Simulation summary

[DFT (PBEsol)] ordered Sc₀.₇₅Ga₀.₂₅N [Pmmm], +2.4% biaxial strain in the (010) plane, other dimensions held: calculated minimum direct band gap = 0.465 eV
[r2SCAN+D3(BJ)] S₅SeSn₃ [R3], -2.25% uniaxial strain along [11-20], other dimensions held: calculated minimum direct band gap = 1.623 eV
[HSE06 hybrid DFT] BeMg₄Se₂Te₃ [Imm2]: calculated minimum direct band gap = 2.804 eV
[DFT (PBEsol)] ordered AlP₀.₆As₀.₂Sb₀.₂ [R3m] (remark: doubtful: the gap is so narrow that the bands may be crossed or inverted): calculated minimum direct band gap = 0.719 eV
[HSE12] rubidium sodium magnesium oxide RbNaMgO₂ [C2/c], at 15 GPa: calculated minimum direct band gap = 5.871 eV
[DFT-LDA] sodium copper iodide Na₄CuI₅ [Immm]: calculated minimum direct band gap = 1.436 eV
[WC] CaO₈P₂Sn [C2/m]: calculated minimum direct band gap = 3.819 eV
[DD-RSH-CAM] yttrium tin telluride Y₂SnTe₄ [C2/m]: calculated minimum direct band gap = 1.524 eV
[HSE06 hybrid DFT] YAlO3 [P3m1], -3% biaxial strain in the (0001) plane, other dimensions held: calculated minimum direct band gap = 5.233 eV
[WC] ZnTiN₂ (zinc titanium nitride) [I-42d]: calculated minimum direct band gap = 2.504 eV
[HSE06 hybrid DFT] H₂SeSr₂ [I4/mmm], +4.5% shear strain between [110] and [001]: calculated minimum direct band gap = 3.280 eV
[PBE0@PBE] zincblende aluminum arsenide, at 4.5 GPa: calculated minimum direct band gap = 3.935 eV [measured: AlAs (F-43m) at ambient pressure: smallest direct gap 3.02 eV (298 K, at zone centre)]
[DFT (PBEsol)] SrCO₃ (strontium carbonate) [R3m], +1.5% uniaxial strain along [0001]: calculated minimum direct band gap = 4.537 eV
[HSE06 hybrid DFT] Cu2InGaO4 [P2/m]: calculated minimum direct band gap = 2.088 eV
[HSE06 hybrid DFT] MgZrIrGa intermetallic [F-43m]: calculated minimum direct band gap = 1.823 eV
[HSE06 hybrid DFT] Al₆AsP₂Sb₃ [P3m1]: calculated minimum direct band gap = 0.918 eV